DFT (r2SCAN) predicts that a random alloy of Sc0.25Y0.75B12 (Fm-3m) has a formation enthalpy of -0.26 eV/atom.

DFT (r2SCAN) predicts that N8 Y5 Zr3 (#166) has a formation enthalpy of -1.97 eV/atom.